r2SCAN meta-GGA gives Sr2MgOsO6 in I4/m a reflectance difference between polarizations at 633 nm of 0 points, a ⟨ε_2^inter⟩ (λ = 800–2500 nm) of 0.3, a spectrally averaged (700–1350 nm) volume-normalised absorption of a small nanosphere in water of 1.07 μm² per μm³ and a spectrally averaged (400–700 nm) volume-normalised absorption of a small nanosphere in water of 3.9 μm² per μm³. r2SCAN meta-GGA gives Zr2YN3 in I4/mmm a reflectance difference between polarizations at 633 nm of 10 points, a ⟨ε_2^inter⟩ (λ = 800–2500 nm) of 11.9, a spectrally averaged (700–1350 nm) volume-normalised absorption of a small nanosphere in water of 2.6 μm² per μm³ and a spectrally averaged (400–700 nm) volume-normalised absorption of a small nanosphere in water of 48.9 μm² per μm³. r2SCAN meta-GGA gives Nb3Ba2KO9 in P-3m1 a reflectance difference between polarizations at 633 nm of 0 points and a color coordinate difference a* − b* of 60.7.